First-principles data

According to DFT (r2SCAN), B2SO6 (C2, #5) has a total magnetic moment per atom of 0.00 μB per atom.